Computed values

freestanding (0001)-oriented film of wurtzite ZnO (P63mc, 7 cation layers thick), 2×2 cell, with 2 × (OH⁻ added on the positive face and H⁺ added on the negative face), doped with 1 Ga for Zn and 1 N for O per 36 Å² cell, dopants in the outermost cation layer at the polarization's positive face by PBEsol on r²SCAN+rVV10 geometries (remark: not checked against measurements) => solution energy (taking up β-Ga2O3 and NH3 and giving off wurtzite ZnO and H2O) 0.827 eV per Ga
sapphire (alumina), Ta_Al center, charge -1, spin 3/2, about C3 symmetry, nucleus: Al with 6 O at 1.84 to 2.01 Å, 3.51 Å from the atom with the most spin, mean of 3 alike by DD-PBE0 on HSE06 geometries (remark: the isotropic part lacks core polarization) => ²⁷Al Fermi contact coupling A_iso 7.93 MHz, ²⁷Al dipolar hyperfine coupling b (A_∥ = a_iso + 2b) 0.67 MHz
polar Pca2_1 HfO2(001) slab between the C faces of two TiC(111) electrodes shorted together, 8 cation planes thick, rock-salt TiC strained to fit the film, single domain, polarization counted from cubic fluorite, planes counted from the interface that the polarization points away from by r²SCAN+rVV10 (remark: not checked against measurements; an electrode reconstructed; an interface reacted) => cation ⟨q_Bader⟩ in cation layer 1 2.53 e, cation ⟨q_Bader⟩ in cation layer 2 2.65 e, cation ⟨q_Bader⟩ in cation layer 3 2.65 e, cation ⟨q_Bader⟩ in cation layer 4 2.65 e, cation ⟨q_Bader⟩ in cation layer 5 2.65 e, cation ⟨q_Bader⟩ in cation layer 6 2.65 e
monoclinic hafnium oxide (P2_1/c, No. 14), Zr_Hf-W_Hf pair, charge 0, spin 1, about C1 symmetry, nucleus: O with 1 W at 2.13 Å and 3 Hf at 2.14 to 2.25 Å, 2.13 Å from the atom with the most spin by r²SCAN on HSE06 geometries => ¹⁷O nuclear quadrupole coupling e²Qq/h -2.00 MHz, spin-up minus spin-down electron count in the atom's Voronoi cell 0.059 electrons
the gas-phase dissociative electron attachment e⁻ + La(NH2)(OEt)2 → La(OEt)2 + NH2⁻ by r²SCAN-D4//ωB97X-D3(BJ) (remark: not checked against measurements) => thermodynamic threshold energy at 0 K 3.09 eV
P21/c Hf0.5Zr0.5O2 with 18.8% of the cations replaced by Pr, charge-balanced by O vacancies at 4.69% site concentration, stress-free, one quasi-random Hf13Zr13Pr6O61 cell by r²SCAN+rVV10 (remark: the monoclinic phase is strongly distorted) => effective coordination number around O 3.2, mean bond length of oxygen atoms 2.149 angstrom
amorphous In-Ga oxide (In:Ga = 2:1), H atom (neighbours Ga at 1.75 Å (which has 4 O), Ga at 1.77 Å (4 O); nearest O at 2.56 and 2.69 Å) at an O vacancy holding two H (charge +2; as one H on metal and a hydroxyl; the missing O was bonded to 1 In and 2 Ga; nearest metals Ga at 1.8 Å, Ga at 2.0 Å, In at 2.6 Å, In at 3.3 Å and In at 3.3 Å) by LAK on r²SCAN geometries (remark: such values missed their lab check, which had only other elements; a learned potential made the glass; includes a lasting rearrangement of the glass) => quadrupolar coupling C_Q(²H) 0.075 MHz, quadrupole asymmetry parameter η 0.08
reaction Ni(dmap)2* → Ni(dmap)* + dmap* on Al/Ni-terminated NiAl(110) precovered with 1.2 dmap per nm², 1.64 nm² cell, dmap: 1-dimethylamino-2-propoxide by r²SCAN+rVV10//rev-vdW-DF2 (remark: the same calculation in rev-vdW-DF2 missed its lab check on clean surfaces' barriers; the layer has a lower arrangement that the search missed; the search may have missed a lower arrangement of the layer; DFT didn't follow the whole path) => E_TS − E_IS, with the adsorbed reactant as initial state 0.12 eV
disilicon dinitride oxide (Cmc2_1, No. 36), Cr_Si center, net spin 3 μB at charge -3 and 4 μB at charge -4 by DFT-HSE06 (remark: one charge is never the lowest (negative U); the same atoms are lower as another defect; the spin is unsure; an unsure charge correction; such values missed their lab check) => emission linewidth at 0 K for hole capture by the -4 charge state 0.56 eV
monoclinic zirconia, Ga_Zr-C_O pair, charge +2, at a 3-fold site of O, C1 symmetry, local vibrational mode: the 2nd highest of 2, mainly a stretch of O-C by HSE06 at r²SCAN's lattice (remark: its lab check passed, but had no case like this) => harmonic vibrational frequency 1232 cm^-1
cyclo[CH(SiI)CHCHCHCH]* → (Cp)* + SiI* step on an Si-terminated ZrSi2(021) slab in the c < a < b setting by r²SCAN+rVV10//rev-vdW-DF2 (remark: not checked against measurements) => reaction energy for separately adsorbed reactants and products -0.55 eV
pristine Rh(111), surface Rh atom (bonded to 9 Rh, and to Cl of the adsorbate; 0.1 Å above the adsorbate-free surface's top heavy atom; one of 2 alike) beside intact adsorbed SiMeCl3, coverage 1.01 per nm² by r²SCAN on r²SCAN+rVV10 geometries (remark: at best metastable, as a reacted form is lower) => initial-state Bader charge of Rh (no core hole) 0.01 e, Bader charge of Rh with the core hole (hole charge included) -0.10 e
Si(OH)3-NHSiH3 + H2O reaction in aqueous solution (Si–N cleavage, silicon nitride cluster model), 1 further explicit water, in pure water, associative path by LC-ωPBE-D3(BJ)/SMD//B3LYP-D4 (remark: this method missed its lab check; the change with temperature is unreliable; ωB97M-V's Si-N barriers are far below those from measured etch rates) => base-10 logarithm of the per-bond Eyring rate (s⁻¹) in neat water at 80 °C -2.7, base-10 logarithm of the per-bond Eyring rate (s⁻¹) in neat water at 160 °C -1.4
the gas-phase ligand exchange Ru(CH3)F4 + Al(CH3)3 → Ru(CH3)2F3 + Al(CH3)2F by ωB97M-V on a saddle from the learned potential OrbMol-v2 (remark: not checked against measurements; DFT didn't confirm this saddle) => transition-state electronic energy relative to the separated reactants (quartet path) -122.0 kJ/mol
α-phase Ga2O3 (space group R-3c) with 3.12% of the Ga atoms replaced by Ti (1.3×10²¹ cm⁻³), periodic array of neutral dopants, at the undoped r2SCAN lattice, site symmetry 1, no spin-orbit coupling by HSE06 on r²SCAN geometries (remark: not checked against measurements; another form is close in energy, and other methods may prefer it) => folding-corrected conduction band slope dE/dk relative to the undoped band's, at the energy one electron per dopant would fill up to 0.98, retained spectral weight (unfolded conduction band, at the level for 1 electron/dopant) 96 %, Ti character of the conduction band at the Fermi level corresponding to one electron per dopant 1.3 %, projection of the pristine host conduction band onto the atom the dopant replaces, at the Fermi energy assuming one electron per dopant 1.6 %
InGaZnO4 (P2/m), Hf on In's site next to W on In's site, with its cations ordered, on the In site with 6 O neighbours at a mean 2.19 Å and the In site with 6 O neighbours at a mean 2.19 Å, net spin 1 μB at charge +3 and 2 μB at charge +2, in a metastable form at charge +2 by DD-r²SCAN (remark: the pair isn't bound at some charges; such values missed their lab check) => emission linewidth at 0 K for hole capture by the +2 charge state 0.51 eV